Within r2SCAN, ScNi₃F₁₅ in P6₃/mcm is found to have a net spin moment of 0.0 μB per atom. AgScC in P1̄ was studied in r2SCAN, where its mean atomic volume equals 15 Å^3/atom. Within r2SCAN, Co₂Cu₄K₂S₅ in I4/mmm (remark: the magnetic order is undecided) is found to have a largest local moment of 2.22 μB, a volume magnetization μ0M of 0.00 T, a modulus of the electron spin polarization P(EF) of 0.00 % and an energy of the lowest non-ferromagnetic order relative to the ferromagnetic state of -1 meV per magnetic atom. The (100) surface of PdGeO4 in Cmmm was studied in r2SCAN, where its E_vac − EF equals 7.0 eV. Within r2SCAN+U, Al₃CoO₆ in R32 is found to have a mean atomic volume of 8 Å^3/atom. Within r2SCAN+rVV10, gamma-P3N5 in Imm2 (no spin) is found to have a ΔEf of -0.4 eV/atom. Experiment gives P3N5 (phase not stated) a formation enthalpy of -70.4 kcal/mol, or -0.382 eV/atom (from red P). GaLaCa₂S₅ in Pnma was studied in r2SCAN, where its mean atomic volume equals 23 Å^3/atom. CsSc(AsO4)F in Pna21 was studied in HSEsol, where its mean atomic volume equals 17 Å^3/atom. Mn₃Hf₂Ge in R3̄m was studied in r2SCAN, where its largest local moment equals 3.01 μB, its volume magnetization μ0M equals 0.20 T, its modulus of the electron spin polarization P(EF) equals 18 % and its energy of the lowest non-ferromagnetic order relative to the ferromagnetic state equals -61 meV per magnetic atom. NiTiSiO5 in C2/m was studied in r2SCAN+U, where its ρ equals 4.07 g/cm³ and its energy relative to competing phases equals 189 meV atom⁻¹. Mo₂WN₆ in P6̄2m was studied in HSE06, where its theoretical smallest direct gap equals 1.66 eV. Within r2SCAN, TaTi₂Cu₃O₈ in P2/m is found to have a B0 of 128 GPa. Within r2SCAN+U, FeCu₃O₆ in Ibca is found to have a mean atomic volume of 10 Å^3/atom. Within r2SCAN, Zn₃Hf in Pm3̄m is found to have a ΔEf of -0.2 eV/atom. AlInMnCrTi₄ in Pmm2 was studied in r2SCAN, where its B0 equals 102 GPa. Within r2SCAN, Cs4SiTe4 in P-43n is found to have a G of 5 GPa and an elastic modulus of 13 GPa. In₂GeTe₄ in I4̄ was studied in DD-r2SCANH with spin-orbit coupling, where its DD-r²SCANH Eg(min. direct) − Eg(fundamental) equals 0.51 eV. Within derived from the RPA on formation and cohesion (on r2SCAN's orbitals), BeSrO₂ in P3₁21 is found to have a RPA formation energy per O atom of -6.03 eV. Within r2SCAN, MoAu₄O₄ in P2₁/c is found to have a mean atomic volume of 15 Å^3/atom. Within r2SCAN+rVV10, Cu₂AgAsO₄ in P1̄ is found to have a ΔEf of -0.9 eV/atom. Within r2SCAN, IrNi₆ in R3̄ (NM calculation) is found to have a ΔEf of 0.1 eV/atom. Within r2SCAN+U, MnBeF₆ in Cc is found to have a mean atomic volume of 11 Å^3/atom. Ti2NiGe2 in P63/mmc was studied in r2SCAN, where its ΔEf equals -0.4 eV/atom. Within r2SCAN, Ag₅Ni₃Cs in P6/mmm (remark: the magnetic order is undecided) is found to have a net spin moment of 0.1 μB per atom.